Calculated properties

## interstitial Mo atom in normal-density a-SiO₂ generated by bond switching, EF at midgap
r2SCAN+rVV10 on r2SCAN geometries results
remark: not checked against measurements; the glass is a bond-switching model
ground-state charge state: 1 e

## an extra Cu atom in amorphous WO3, Fermi level at mid-gap
PBEsol on r2SCAN geometries results
remark: not checked against measurements; a learned potential made the glass
ground-state charge state: 1 e

## silicon carbide [P6₃mc, no. 186], Ni interstitial at a threading edge dislocation, 4H crystal, dislocation running along [0001], b = 1/3⟨11-20⟩, plane of glide (11̄00), energetically preferred core of those found, line coverage of one defect per 10.1 Å
HSE06 on r2SCAN geometries results
remark: not checked against measurements
stable q (core site, EF − EV = Eg/2): 0.00 e
ground-state charge of the defect in bulk material away from the dislocation, EF at the middle of the band gap: 0.00 e
(0/-1) transition level above the bulk valence band maximum for the defect at the dislocation core: 1.62 eV
(+2/+1) transition level above the bulk valence band maximum for the defect in bulk material: 0.40 eV
(+1/0) transition level above the bulk valence band maximum for the defect in bulk material: 0.70 eV

## an extra Hf atom in amorphous InGaZnO4, Fermi level at mid-gap
DD-PBE0 on r2SCAN geometries results
remark: not checked against measurements; a learned potential made the glass; the cell was lower at charge +3, which isn't counted
ground-state charge state: 4 e